hexagonal niobium nickel silicide NbNi$_6$Si (P$\bar{6}$m2), cell parameters taken from NbNi$_6$Ga
functional: vdW-DF-cx
electronic DOS in a window of about ±0.2 eV centered on the Fermi energy: 0.444 states/eV per atom

cubic Ta-Ru-In compound TaRu$_2$In (Fm$\bar{3}$m)
functional: DFT-PBEsol
remark: without LO-TO splitting
highest optical phonon frequency at Γ: 226 cm-1